Calculated properties

When BaSnS2 [#6] is calculated with r2SCAN+rVV10, the average frequency weighted by the Ba partial VDOS is 92 cm-1, the average frequency weighted by the Sn partial VDOS is 103 cm-1 and the average frequency weighted by the S partial VDOS is 197 cm-1.